Simulation summary

Bi<sub>3</sub>CmS<sub>6</sub> (space group P2<sub>1</sub>/m)
functional: r²SCAN+rVV10
m<sub>e</sub>* along b: 0.46 m_e
effective mass of electrons along the ab-plane normal: 0.75 m_e
electron mass parallel to the a-axis: 2.1 m_e

Ni<sub>8</sub>Zn<sub>2</sub>Sn (space group C2/m)
functional: r2SCAN
nickel 3d density of states at the Fermi energy per eV per nickel atom: 0.84
zinc 3d density of states at the Fermi energy per eV per zinc atom: 0.012
tin 5s density of states at the Fermi energy per eV per tin atom: 0.057
tin 5p density of states at the Fermi energy per eV per tin atom: 0.23